Simulation summary

Compound & Space group & Case & Theory & Result \\
\hline
monoclinic ordered NiGe$_{0.5}$Si$_{0.5}$ & P2$_{1}$, monoclinic & - & PET-OMat-S (machine-learned potential) & Hill shear modulus 32.69 GPa; Young's modulus (Voigt–Reuss–Hill average) 91.20 GPa; Poisson's ratio ν$_{H}$ in the Hill approximation 0.395; polycrystalline longitudinal elastic wave velocity v$_{l}$ 5.062 km/s; speed of sound (shear waves, polycrystal) 2.110 km/s; Θ$_{D}$ (elastic) 307.6 K \\
MoPt2-type Pt$_{2}$V(010) surface & - & 9.6 Å film & PBE & surface energy 2.7 J/m2 \\
Mo2WSn6 & C222 & - & PBE & B$_{0}$ 125 GPa \\
tetragonal aluminum thiophosphate(100) surface & I$\bar{4}$, tetragonal & 11.1 Å film & r2SCAN & valence band maximum below the vacuum level 6.8 eV \\